tetragonal Al2Cu in #140, randomly distributed substitutional Pd on Cu sites, 2.9 defects per 100 lattice sites, i.e. 9% of the Cu sublattice by DFT-PBEsol → typical Pd–Pd NN distance 4.72 Å, typical nearest-neighbor distance from Pd to Cu 2.50 Å, typical nearest-neighbor distance from Pd to Al 2.57 Å, typical Cu–Cu NN distance 2.42 Å, typical nearest-neighbor distance from Cu to Al 2.54 Å, typical Al–Al NN distance 2.71 Å